We ran DFT-r2SCAN on MgRhAs (P63/mmc) and found that its net magnetic moment μ is 0.00 μB per atom.

When ScICl3 (#12) is calculated with r2SCAN+rVV10, the net magnetic moment μ is 0.00 μB per atom.